## delafossite silver indium oxide in R-3m, tantalum atom occupying a silver lattice site, substituted fraction x = 1/7
mTASK results
net μ_spin per cell: 2.074 Bohr magnetons
highest spin magnetic moment among all atomic sites: 1.450 Bohr magnetons

## cubic double perovskite strontium aluminum niobate, iron atom occupying an aluminum lattice site, substituted fraction x = 1/4
r2SCAN results
net μ_spin per cell: 5 Bohr magnetons
highest spin magnetic moment among all atomic sites: 4.037 Bohr magnetons

## LiH2SeI in Pmma, neutral hydrogen monovacancy, 40 atoms/cell
TM results
net μ_spin per cell: 1 Bohr magnetons
highest spin magnetic moment among all atomic sites: 0.355 Bohr magnetons

## tetragonal CsAgCl2, neutral interstitial copper atom, 32 atoms/cell
r2SCAN0 results
remark: doubtful
net μ_spin per cell: 1 Bohr magnetons

## Fr2ScAgCl6 in I4/mmm, S substituting for Cl, 1 in 18
r2SCAN0 results
net μ_spin per cell: 1 Bohr magnetons

## SrBiFeTiO6 in R3, F substituting for O (next to 1 Fe and 1 Ti), 1 in 24
PBEsol results
remark: not the ground state
net μ_spin per cell: 19 Bohr magnetons
highest spin magnetic moment among all atomic sites: 3.757 Bohr magnetons

## Na2H4NiSe2O10 in P-1, chlorine atom occupying an oxygen lattice site (site 4 of 5), substituted fraction x = 1/20
PBEsol results
net μ_spin per cell: 5 Bohr magnetons
highest spin magnetic moment among all atomic sites: 1.634 Bohr magnetons

## wolframite InTaO4 in P2/c, P substituting for O (next to 1 In and 2 Ta), 3.12% P
PBEsol results
net μ_spin per cell: 1 Bohr magnetons
highest spin magnetic moment among all atomic sites: 0.388 Bohr magnetons

## barium tetrafluorobromate in I-4, neutral barium monovacancy (8-fold site), 44 atoms/cell
rMS-RPBEl results
net μ_spin per cell: 2 Bohr magnetons
highest spin magnetic moment among all atomic sites: 0.122 Bohr magnetons

## CoNi3Al4 in Cmmm, Zn substituting for Al, 4.17% Zn
HSE06 results
remark: doubtful
net μ_spin per cell: 11.79 Bohr magnetons

## In3Ga3As2Sb4 in P3m1, cadmium atom occupying an indium lattice site (site 1 of 3), substituted fraction x = 1/9
HSE06 results
remark: doubtful
net μ_spin per cell: 0.500 Bohr magnetons
highest spin magnetic moment among all atomic sites: 0.077 Bohr magnetons

## potassium tetrafluoroargentate(III) in I4/mcm, mercury atom occupying a silver lattice site, substituted fraction x = 1/4
r2SCAN+D4 results
net μ_spin per cell: 1 Bohr magnetons
highest spin magnetic moment among all atomic sites: 0.353 Bohr magnetons

## cubic barium zirconate in Pm-3m, scandium atom occupying a barium lattice site, substituted fraction x = 1/8
HSE06 results
remark: doubtful
net μ_spin per cell: 1 Bohr magnetons

## ordered Rb0.75K0.25H in Pm-3m, neutral potassium monovacancy, 32 atoms/cell
r2SCAN+D3(BJ)-ATM results
remark: doubtful
net μ_spin per cell: 1 Bohr magnetons

## La2GeMoO8 in I-4, indium atom occupying a germanium lattice site, substituted fraction x = 1/5
r2SCAN results
net μ_spin per cell: 1 Bohr magnetons
highest spin magnetic moment among all atomic sites: 0.134 Bohr magnetons

## germanium disulfide in I-42d, gallium atom occupying a germanium lattice site, substituted fraction x = 1/16
r2SCAN results
net μ_spin per cell: 0.945 Bohr magnetons
highest spin magnetic moment among all atomic sites: 0.074 Bohr magnetons

## thortveitite-type indium disilicate, selenium atom occupying an indium lattice site, substituted fraction x = 1/6
PBEsol results
net μ_spin per cell: 1 Bohr magnetons
highest spin magnetic moment among all atomic sites: 0.372 Bohr magnetons

## BiSb3S3Te3, Sn substituting for Bi in a sheet, 1 in 4
MS0 results
remark: doubtful
net μ_spin per cell: 0.500 Bohr magnetons
highest spin magnetic moment among all atomic sites: 0.088 Bohr magnetons

## MgV2O6 in C2/m, H substituting for O (2-fold site), 1 in 36
N12 results
net μ_spin per cell: 1 Bohr magnetons
highest spin magnetic moment among all atomic sites: 0.801 Bohr magnetons

## Cd4Zn4S5Te3 in P3m1, neutral Zn vacancy (next to 3 S and 1 Te), 48-atom cell
r2SCAN+D3(BJ) results
remark: doubtful: the moment doesn't fit the electron count, so bands are partly filled on this k-mesh
net μ_spin per cell: 1.109 Bohr magnetons
highest spin magnetic moment among all atomic sites: 0.162 Bohr magnetons

## Zr2CoS4 (zirconium cobalt sulfide) in Cm, phosphorus atom occupying a sulfur lattice site (site 4 of 4), x_P = 25%
HSEsol results
net μ_spin per cell: 2.021 Bohr magnetons
highest spin magnetic moment among all atomic sites: 1.986 Bohr magnetons

## ZrSnPtS6 in P3m1, Ta substituting for Zr, 1 in 4
EV93 results
remark: doubtful
net μ_spin per cell: 0.131 Bohr magnetons
highest spin magnetic moment among all atomic sites: 0.043 Bohr magnetons

## CuCNS in P63mc, tantalum atom occupying a copper lattice site, substituted fraction x = 1/8
r2SCAN results
net μ_spin per cell: 2 Bohr magnetons

## In3GaAs3Sb in P1, neutral arsenic interstitial, 32 atoms/cell
LDA results
net μ_spin per cell: 0.944 Bohr magnetons
highest spin magnetic moment among all atomic sites: 0.334 Bohr magnetons